Calculations on tellurium replacing oxygen (Te_O) in monoclinic hafnium oxide (P2_1/c) (charge -1, spin 1/2, on the O site with 3 Hf at a mean 2.08 Å, about C1 symmetry, nucleus: Hf with 6 O at 2.10 to 2.24 Å and 1 Te at 2.58 Å, with the most spin) with PBEsol on HSE06 geometries (remark: hardly checked against measurements for such a metal; the orbital term is left out, and may be large; the isotropic part lacks core polarization) yield a Hf-177 isotropic HFCC of -5.83 MHz and an axial part (A∥ − A_iso)/2 of the ¹⁷⁷Hf hyperfine tensor of -6.51 MHz.